Computed values

| Crystal | Theory | Valence offset (film less substrate) [eV] | Conduction offset (film less substrate) [eV] |
|---|---|---|---|
| fluorite CaF<sub>2</sub>(111)/tetragonal La<sub>2</sub>Pd<sub>2</sub>O<sub>5</sub>(100) | r2SCAN+rVV10 with HSE06 band edges | -4.41 | 2.22 |
| cubic SrTiO<sub>3</sub>(100)/tetragonal SrTiN<sub>2</sub>(001), lattice match 2 | r2SCAN+rVV10 with HSE06 band edges | -2.37 | -0.956 |